DFT results

When the VCuK2Se4 (100) surface (Fddd, orthorhombic) (6.9 Å film) is calculated with r2SCAN+rVV10 (remark: doubtful: the run may have ended in a false, metastable or unconverged electronic or spin state), the largest local magnetic moment (spin contribution) is 2.120 μ_B. When a two-dimensional (2D) nanosheet of CdI2-type cobalt(II) bromide (4 layers) is calculated with DFT (LDA), the largest local magnetic moment (spin contribution) is 2.354 μ_B.